DFT results

According to HSE06, a bromine dopant on a silicon site in beta-molybdenum disilicide (1 of 18 replaced) (remark: doubtful: it includes the strain energy of another functional's geometry) has an energy of substitution of 6.05 eV.
According to PET-OMat-S (machine-learned potential), Cl substituting for Se (site 1 of 3) in Hg2Zn6S5Se3 (space group R3m) (1 in 9) has an energy of substitution of 0.05 eV.
At the r2SCAN+rVV10 level, P substituting for O (4-fold site) in Ba4Ta2O9 (space group P63/m) (1 in 18) shows an energy of substitution of 5.29 eV.
According to r²SCAN, Al substituting for Pt in Y5Pt2Ag (space group Fmmm) (1 in 8) has an energy of substitution of 2.31 eV.
According to PBEsol, a manganese dopant on a copper site (site 2 of 3) in orthorhombic Y$_{6}$PdCu$_{5}$ (space group Cmmm, orthorhombic) (1 of 15 replaced) has an energy of substitution of 1.29 eV.
According to r²SCAN, a lead dopant on an indium site (site 6 of 6) in monoclinic In$_{6}$GaAs$_{7}$ (space group Cm, monoclinic) (1 of 18 replaced) (remark: doubtful) has an energy of substitution of 1.22 eV.
According to WC, a lanthanum dopant on a barium site in orthorhombic BaScCuTe$_{3}$ (space group Cmcm, orthorhombic) (1 of 6 replaced) (remark: doubtful: it includes the strain energy of another functional's geometry) has an energy of substitution of 0.77 eV.
At the PET-OMAD-S (machine-learned potential) level, germanium substituting for tellurium in stannite-type Cu2HgSnTe4 (1-in-16 replacement) shows an energy of substitution of 1.09 eV.
At the AM05 level, a lead dopant on an antimony site (6-fold site) in rhombohedral LaSb$_{5}$O$_{12}$ (space group R-3m, rhombohedral) (1 of 10 replaced) (remark: doubtful: it includes the strain energy of another functional's geometry) shows an energy of substitution of 4.09 eV.
At the r²SCAN level, a rhodium dopant on a platinum site (next to 4 Cu and 8 Pt) in tetragonal Pt$_{6}$CuSb (space group P4/mmm, tetragonal) (1 of 24 replaced) shows an energy of substitution of 0.26 eV.
According to optPBE-vdW, a cadmium dopant on a magnesium site in half-Heusler MgNiSb (1 of 8 replaced) has an energy of substitution of 0.96 eV.
At the optB86b-vdW level, a bismuth dopant on a palladium site (4-fold site) in rhombohedral Co$_{3}$Pd$_{2}$CuSe$_{8}$ (space group R3m, rhombohedral) (1 of 4 replaced) (remark: doubtful: it includes the strain energy of another functional's geometry) shows an energy of substitution of 1.45 eV.